With r²SCAN, we obtain for monoclinic Sc4V6C9 (scandium vanadium carbide) (Cm) a ρ of 4.89 g/cm^3, an energy above the lowest-energy combination of other phases of 76 meV per atom, an atomization energy per atom of 6.51 eV/atom and a N(EF) of 0.30 per eV per atom. With r²SCAN, we obtain for orthorhombic As1 Ba1 Cu2 O5 (P212121) (remark: the magnetic order is undecided) a largest atomic magnetic moment of 0.64 μB, a magnetization of 0.09 T and an energy advantage of parallel spin alignment over the best alternative arrangement of 0.0 meV per magnetic atom.